Calculated properties

* VSbO₄ (Pmn2₁, no. 31): r²SCAN volumetric mass density 3.93 g/cm^3, cohesive energy per atom 5.15 eV per atom; vs observed: VSbO4 (P42/mnm): density = 5980 kg/m³
* Mg2Mo3C (P4132): PBEsol volumetric mass density 6.85 g/cm^3, density of states at the Fermi level 0.35 per eV per atom
* Pb2CdO2I2 (C2/m): r2SCAN+rVV10 volumetric mass density 7.59 g/cm^3, E_hull (compound itself excluded from the hull) -15 meV atom⁻¹, cohesive energy per atom 3.41 eV per atom
* Na3BiS4 (I-43m): r²SCAN volumetric mass density 3.58 g/cm^3, E_hull (compound itself excluded from the hull) 158 meV atom⁻¹, cohesive energy per atom 2.95 eV per atom